* hexagonal La₂O₃ (space group P-3m1, no. 164), Fe_La center, charge +2, spin 7/2, about Cs symmetry, nucleus: La with 8 O at 2.35 to 2.85 Å, 4.2 Å from the atom with the most spin: r2SCAN on HSE06 geometries (remark: hardly checked against measurements for such a metal; the isotropic part lacks core polarization) isotropic ¹³⁹La hyperfine coupling a -3.51 MHz, axial ¹³⁹La hyperfine coupling b (A∥ = a + 2b) -0.10 MHz